HSE06 on r2SCAN geometries predicts that an O atom (neighbours In at 2.07 Å (which has 4 O), Ga at 2.07 Å (5 O), Zn at 2.09 Å (4 O), Zn at 2.13 Å (3 O); 2.93 Å from the defect) at an O vacancy (charge +1; the missing O was bonded to 1 In and 2 Zn; nearest metals Zn at 1.7 Å, In at 2.2 Å, Zn at 2.3 Å, Zn at 3.7 Å and In at 4.0 Å) in low-density amorphous InGaZnO4 (5.24 g/cm³) (remark: not checked against measurements; a learned potential made the glass; this form is never the stable one in HSE06) has an isotropic ¹⁷O hyperfine constant a_iso of -28.1 MHz, a smallest-magnitude principal component of the oxygen-17 hyperfine interaction of -20.6 MHz, a principal ¹⁷O HFCC (middle in magnitude) of -20.8 MHz and a ¹⁷O HFC tensor principal value of greatest magnitude of -42.9 MHz.